pristine Cu(111), ordered monolayer of the thiol C4H10S (R-SH → RS* + ½ H2, R = butyl), 5.21 molecules per nm², 2 per cell by rev-vdW-DF2 (remark: not checked against measurements) → work function of the uncoated surface 5.07 eV